Computed values

[r2SCAN] NbAlN2 (space group P63/mmc, No. 194): cell volume per atom = 9.4 Å3/atom
[r2SCAN] KC2O3F3 (space group Pm): cell volume per atom = 15.4 Å3/atom
[r²SCAN+rVV10] Hg2Zn2(SO4)3 (space group C2): cell volume per atom = 13.0 Å3/atom
[PBEsol] TlCdNi3S2 (space group R-3m, No. 166): cell volume per atom = 16.1 Å3/atom